r2SCAN predicts that Ti$_5$ZnSb$_3$ (P6$_3$/mcm) has an absolute value of eQV_zz/h at the antimony nucleus of 89.8 MHz and a highest ν$_{NQR}$(Sb) of 25.0 MHz.

r²SCAN+U predicts that RbLiNpO3 (Cmcm) has an absolute value of eQV_zz/h at the lithium nucleus of 0.138 MHz and a highest ν$_{NQR}$(Li) of 0.076 MHz.

r2SCAN predicts that Co3Ni3Ir (P63/m) has an absolute value of eQV_zz/h at the nickel nucleus of 3.90 MHz and a highest ν$_{NQR}$(Ni) of 1.95 MHz.

r2SCAN gives Ir$_2$InB$_2$ (Fddd) an absolute value of eQV_zz/h at the boron nucleus of 2.07 MHz and a highest ν$_{NQR}$(B) of 1.14 MHz.

r2SCAN gives ZrTiFe$_2$ (P4/mmm) an absolute value of eQV_zz/h at the titanium nucleus of 1.49 MHz, a highest ν$_{NQR}$(Ti) of 0.319 MHz, an EFG tensor eigenvalue V$_{zz}$ for Fe of 0.41 ×10²¹ V/m² and an asymmetry parameter η of the Fe EFG tensor of 0.00.

r2SCAN gives PdGa4 (P-421c) an absolute value of eQV_zz/h at the gallium nucleus of 22.4 MHz and a highest ν$_{NQR}$(Ga) of 12.1 MHz.

r2SCAN predicts that Pt$_2$CuGe (Cmcm) has an absolute value of eQV_zz/h at the germanium nucleus of 24.7 MHz and a highest ν$_{NQR}$(Ge) of 4.10 MHz.

r2SCAN predicts that Ca2Pd6BiSb (C2/m) has an absolute value of eQV_zz/h at the bismuth nucleus of 359 MHz, a highest ν$_{NQR}$(Bi) of 58.8 MHz, an EFG tensor eigenvalue V$_{zz}$ for Sb of 12.9 ×10²¹ V/m², an asymmetry parameter η of the Sb EFG tensor of 0.01, an absolute value of eQV_zz/h at the antimony nucleus of 169 MHz and a highest ν$_{NQR}$(Sb) of 50.8 MHz.

r2SCAN predicts that SrTaS$_3$ (Pnma) has an absolute value of eQV_zz/h at the tantalum nucleus of 1083 MHz and a highest ν$_{NQR}$(Ta) of 228 MHz.

r2SCAN predicts that Ta$_2$MnB$_2$ (P4/mbm) has an absolute value of eQV_zz/h at the manganese nucleus of 33.1 MHz, a highest ν$_{NQR}$(Mn) of 9.92 MHz, an EFG tensor eigenvalue V$_{zz}$ for B of -0.26 ×10²¹ V/m², an asymmetry parameter η of the B EFG tensor of 0.31, an absolute value of eQV_zz/h at the boron nucleus of 0.259 MHz and a highest ν$_{NQR}$(B) of 0.131 MHz.

r2SCAN predicts that NaAg3O2 (Ibam) has an absolute value of eQV_zz/h at the oxygen nucleus of 2.03 MHz and a highest ν$_{NQR}$(O) of 0.541 MHz.

r2SCAN predicts that Ti$_2$VPtC (P4/mmm) has an absolute value of eQV_zz/h at the vanadium nucleus of 14.2 MHz, a highest ν$_{NQR}$(V) of 3.05 MHz, an EFG tensor eigenvalue V$_{zz}$ for C of -0.81 ×10²¹ V/m² and an asymmetry parameter η of the C EFG tensor of 0.00.

r2SCAN predicts that ZrTiW (Imma) has an absolute value of eQV_zz/h at the titanium nucleus of 16.6 MHz, a highest ν$_{NQR}$(Ti) of 3.30 MHz, an EFG tensor eigenvalue V$_{zz}$ for W of 19.4 ×10²¹ V/m² and an asymmetry parameter η of the W EFG tensor of 0.95.

r2SCAN predicts that YSnS (P4/nmm) has an absolute value of eQV_zz/h at the sulfur nucleus of 6.58 MHz and a highest ν$_{NQR}$(S) of 3.29 MHz.

r2SCAN gives Na4OIBr (#107) an absolute value of eQV_zz/h at the iodine nucleus of 10.6 MHz, a highest ν$_{NQR}$(I) of 3.19 MHz, an EFG tensor eigenvalue V$_{zz}$ for Br of -0.69 ×10²¹ V/m², an asymmetry parameter η of the Br EFG tensor of 0.00, an absolute value of eQV_zz/h at the bromine nucleus of 5.15 MHz and a highest ν$_{NQR}$(Br) of 2.58 MHz.

r²SCAN+rVV10 predicts that BaCuSb (P$\bar{6}$m2) has an absolute value of eQV_zz/h at the copper nucleus of 51.6 MHz, a highest ν$_{NQR}$(Cu) of 25.8 MHz, an EFG tensor eigenvalue V$_{zz}$ for Sb of -7.92 ×10²¹ V/m², an asymmetry parameter η of the Sb EFG tensor of 0.00, an absolute value of eQV_zz/h at the antimony nucleus of 104 MHz and a highest ν$_{NQR}$(Sb) of 31.2 MHz.

r²SCAN+rVV10 gives C$_{17}$H$_{12}$ClNO (P$\bar{1}$) an absolute value of eQV_zz/h at the nitrogen nucleus of 2.13 MHz, a highest ν$_{NQR}$(N) of 1.95 MHz, an EFG tensor eigenvalue V$_{zz}$ for Cl of 34.3 ×10²¹ V/m², an asymmetry parameter η of the Cl EFG tensor of 0.12, an absolute value of eQV_zz/h at the chlorine nucleus of 67.8 MHz and a highest ν$_{NQR}$(Cl) of 34.0 MHz.

r²SCAN+rVV10 gives CaGa2Cl8 (C2/c) an absolute value of eQV_zz/h at the gallium nucleus of 5.69 MHz and a highest ν$_{NQR}$(Ga) of 3.07 MHz.

r²SCAN+U predicts that SrMgVF$_6$ (P$\bar{3}$1c) has an absolute value of eQV_zz/h at the magnesium nucleus of 1.43 MHz, a highest ν$_{NQR}$(Mg) of 0.429 MHz, an EFG tensor eigenvalue V$_{zz}$ for V of 0.85 ×10²¹ V/m², an asymmetry parameter η of the V EFG tensor of 0.00, an absolute value of eQV_zz/h at the vanadium nucleus of 1.07 MHz and a highest ν$_{NQR}$(V) of 0.229 MHz.

r2SCAN gives La2YbNiPt2Pb3 (Amm2) an absolute value of eQV_zz/h at the nickel nucleus of 11.3 MHz and a highest ν$_{NQR}$(Ni) of 5.73 MHz.

r2SCAN gives CaBiTeO$_6$ (P$\bar{3}$1c) an absolute value of eQV_zz/h at the bismuth nucleus of 201 MHz, a highest ν$_{NQR}$(Bi) of 33.5 MHz, an EFG tensor eigenvalue V$_{zz}$ for Te of 3.31 ×10²¹ V/m², an asymmetry parameter η of the Te EFG tensor of 0.00, an EFG tensor eigenvalue V$_{zz}$ for O of 10.2 ×10²¹ V/m² and an asymmetry parameter η of the O EFG tensor of 0.96.

r2SCAN predicts that HfZrPdZn (P4mm) has an absolute value of eQV_zz/h at the zirconium nucleus of 8.86 MHz, a highest ν$_{NQR}$(Zr) of 2.63 MHz, an EFG tensor eigenvalue V$_{zz}$ for Pd of -8.44 ×10²¹ V/m², an asymmetry parameter η of the Pd EFG tensor of 0.06, an absolute value of eQV_zz/h at the palladium nucleus of 135 MHz and a highest ν$_{NQR}$(Pd) of 40.4 MHz.

r²SCAN+rVV10 predicts that CsHoS$_2$ (P6$_3$/mmc) has an absolute value of eQV_zz/h at the sulfur nucleus of 0.395 MHz and a highest ν$_{NQR}$(S) of 0.197 MHz.

r2SCAN gives Zr2Ni9In (P4/mmm) an absolute value of eQV_zz/h at the indium nucleus of 2.79 MHz and a highest ν$_{NQR}$(In) of 0.466 MHz.